Task: estimate the DFT (PBEsol) result for PtNiRu2 in P4mm (remark: doubtful).
Answer: electronic density of states near the Fermi level (within about 0.4 eV) 1.167 states/eV per atom

Q: What does mBEEF give for Fe_Pt (next to 12 Pt) in CrPt7 intermetallic in Fm-3m, cubic (doped with 3.57% iron)?
A: The electronic density of states near the Fermi level (within about 0.4 eV) is 1.118 states/eV per atom, the spin polarisation in the vicinity of the Fermi level is 24.25 %, the net spin magnetic moment per cell is 18.58 μ_B and the largest single-site spin moment (m_max) is 3.505 μ_B.

Task: estimate the PET-MAD-S 1.6 (machine-learned potential) result for Ge_Te^0 (site 8 of 8) in Ge2Bi3SbTe8 in P1, triclinic (relative to the pure elements, supercell of 28 atoms) (remark: doubtful: it includes the strain energy of another functional's geometry).
Answer: E_f 1.8 eV

Task: estimate the PBEsol+DMFT result for V2OH2F2 in C2/c.
Answer: maximum dynamically screened moment of a d shell in the paramagnetic state 1.979 μ_B and maximum equal-time d-shell moment 2.295 μ_B

Task: estimate the mTASK result for the (001) surface of AuAsTe in C2/m (6.6 Å film).
Answer: VBM depth below vacuum 4.6 eV

Q: What does HSE06 hybrid DFT give for Va_La^0 in Cs2LaLuS4 (cesium lanthanum lutetium sulfide) in P-3m1, trigonal (cell size N_atoms = 32)?
A: The calculated width of the largest electronic gap close to EF is 2.214 eV, the calculated electronic gap between occupied and empty levels is 0.000 eV, the net spin magnetic moment per cell is 3 μ_B and the largest single-site spin moment (m_max) is 0.308 μ_B.

Task: estimate the DFT (PBEsol) result for the (100) surface of WAg in Cmme (9.4 Å film).
Answer: work function 4.2 eV

Q: What does r2SCAN+rVV10 give for the (010) surface of Mn2ZrWO8 (manganese zirconium tungsten oxide) in Cmmm, orthorhombic (d_slab = 7.0 Å) (remark: not the ground state)?
A: The surface energy is 0.5 J m⁻².

Q: What does HSE06 hybrid DFT give for In_Pb in SrPbHf2O6 (strontium lead hafnium oxide) in Amm2, orthorhombic (1 out of 4)?
A: The lattice parameter a is 4.130 Å, the b-axis lattice constant is 8.223 Å, the unit-cell edge length c is 8.229 Å, the average distance from the dopant site to its 4 nearest neighbors is 2.269 Å and the ΔV/V (per-atom volumes) is -0.270 %.

Q: What does DFT-LDA give for the (100) surface of Ba2InO4 (barium indium oxide) in I4/mmm, tetragonal (d_slab = 10.5 Å)?
A: The electronic density of states near the Fermi level (within about 0.2 eV) is 1.259 states/eV per atom.

Task: estimate the DFT-LDA result for the (0001) surface of Ni2Sn3 in P63/mmc (18.5 Å film).
Answer: electronic density of states near the Fermi level (within about 0.2 eV) 0.469 states/eV per atom

Task: estimate the PBEsol+DMFT result for the (11-20) surface of VMoN2 (vanadium molybdenum nitride) in P-6m2, hexagonal (d_slab = 7.0 Å).
Answer: maximum dynamically screened moment of a d shell in the paramagnetic state 0.487 μ_B, maximum equal-time d-shell moment 1.799 μ_B and quasi-particle mass in units of the bare band mass 1.333